* reaction CH3C(CH3)N* + O* → CH3C(CH2)N* + OH* on the Mo(110) surface: rev-vdW-DF2 (remark: this method missed its lab check) Ea relative to separately adsorbed reactants 1.28 eV